{"compound": "Y2PdGa", "space_group": "Pmma", "method": "r2SCAN", "G [GPa]": 30, "Young's modulus [GPa]": 80}
{"compound": "monoclinic NaLiZnP2O7", "space_group": "No. 14", "method": "r2SCAN", "G [GPa]": 27, "Young's modulus [GPa]": 69}
{"compound": "cubic TiTa3N4", "space_group": "No. 221", "method": "r2SCAN", "G [GPa]": 153, "Young's modulus [GPa]": 399}
{"compound": "rhombohedral CaCu2Al", "space_group": "No. 166", "method": "r2SCAN", "G [GPa]": 33, "Young's modulus [GPa]": 86}
{"compound": "tetragonal Mn13Fe2", "space_group": "No. 113", "method": "r2SCAN", "G [GPa]": 64, "Young's modulus [GPa]": 150}
{"compound": "HfZrO4", "space_group": "P21", "method": "r2SCAN", "G [GPa]": 97, "Young's modulus [GPa]": 251}
{"compound": "Ti2Al", "space_group": "P63/mmc", "method": "r2SCAN", "G [GPa]": 76, "Young's modulus [GPa]": 188}
{"compound": "skutterudite cobalt triantimonide", "measured": "shear modulus = 60 GPa (skutterudite, 298 K, 99% dense), Young's modulus = 136 GPa (skutterudite, 298 K, 99% dense)", "method": "r2SCAN", "G [GPa]": 66, "Young's modulus [GPa]": 160}
{"compound": "trigonal Ni25Si9", "space_group": "No. 147", "method": "LDA", "G [GPa]": 73, "Young's modulus [GPa]": 198}
{"compound": "InPb3Bi", "space_group": "P21/m", "method": "r²SCAN+rVV10", "G [GPa]": 9, "Young's modulus [GPa]": 24}
{"compound": "rhombohedral Rh4Ga3Si", "space_group": "No. 146", "method": "r2SCAN", "G [GPa]": 62, "Young's modulus [GPa]": 168}
{"compound": "half-Heusler ScAuSn", "space_group": "F-43m", "method": "r²SCAN+rVV10", "G [GPa]": 53, "Young's modulus [GPa]": 135}
{"compound": "MgAs2", "space_group": "I4122", "method": "r2SCAN", "G [GPa]": 20, "Young's modulus [GPa]": 53}
{"compound": "orthorhombic CsYHgSe3", "space_group": "No. 63", "method": "r²SCAN+rVV10", "G [GPa]": 18, "Young's modulus [GPa]": 45}
{"compound": "orthorhombic Mg3Au2In", "space_group": "No. 26", "method": "r2SCAN", "G [GPa]": 22, "Young's modulus [GPa]": 59}
{"compound": "BaSrTa2O7", "space_group": "Immm", "method": "r2SCAN", "G [GPa]": 76, "Young's modulus [GPa]": 191}
{"compound": "cubic Hf2Mn", "space_group": "No. 227", "system": "no spin", "method": "r2SCAN", "G [GPa]": 61.5, "Young's modulus [GPa]": 162}
{"compound": "monoclinic Y2ZrO5", "space_group": "No. 15", "method": "r2SCAN", "G [GPa]": 53, "Young's modulus [GPa]": 142}
{"compound": "tetragonal Th4Si3S", "space_group": "No. 139", "method": "r2SCAN", "G [GPa]": 53, "Young's modulus [GPa]": 134}
{"compound": "In28Ga3AlO48", "space_group": "P-1", "method": "r2SCAN", "G [GPa]": 68, "Young's modulus [GPa]": 181}
{"compound": "monoclinic CuSbS3", "space_group": "No. 14", "method": "r²SCAN+rVV10", "G [GPa]": 12, "Young's modulus [GPa]": 33}
{"compound": "orthorhombic Mn3Fe13", "space_group": "No. 38", "method": "r2SCAN", "G [GPa]": 64, "Young's modulus [GPa]": 165}
{"compound": "monoclinic La4Ru", "space_group": "No. 12", "method": "r2SCAN", "G [GPa]": 13, "Young's modulus [GPa]": 33}
{"compound": "tetragonal Fe6Ga2B", "space_group": "No. 123", "method": "r2SCAN", "G [GPa]": 43, "Young's modulus [GPa]": 118}
{"compound": "orthorhombic In4AsP3", "space_group": "No. 38", "method": "r²SCAN+rVV10", "G [GPa]": 32, "Young's modulus [GPa]": 84}
{"compound": "Cs3MgF5", "space_group": "P4/mmm", "method": "r2SCAN", "G [GPa]": 15, "Young's modulus [GPa]": 40}
{"compound": "orthorhombic Sc4BiS2", "space_group": "No. 63", "method": "r2SCAN", "G [GPa]": 45, "Young's modulus [GPa]": 115}
{"compound": "cobaltkieserite (CoSO4·H2O)", "method": "r²SCAN+U", "G [GPa]": 29, "Young's modulus [GPa]": 75}
{"compound": "Hg2ZnSe2S", "space_group": "Cmc21", "method": "r²SCAN+rVV10", "G [GPa]": 18, "Young's modulus [GPa]": 48}
{"compound": "CaAu4Sn12", "space_group": "Im-3", "method": "r2SCAN", "G [GPa]": 19, "Young's modulus [GPa]": 53}
{"compound": "Zr2Cd", "space_group": "I4/mmm", "method": "r2SCAN", "G [GPa]": 33, "Young's modulus [GPa]": 88}
{"compound": "cubic Sc6Ga2O", "space_group": "No. 225", "method": "r2SCAN", "G [GPa]": 43, "Young's modulus [GPa]": 111}